Simulation summary

Formula & System & Method & Remark & Maximum energy along the proposed reaction path, relative to the gas-phase reactant [eV] \\
\hline
the reaction H2* → 2 H* on Mo(110) precovered with 4.5 N(CH3)2 per nm² & 1.12 nm² cell & optB88-vdW//rev-vdW-DF2 & the same calculation in rev-vdW-DF2 missed its lab check on clean surfaces' barriers; the layer rearranges into a higher form than its reference, and a lower one may exist; any barrier to entering the layer is left out; no saddle, as the path falls straight to the products & 0.02 \\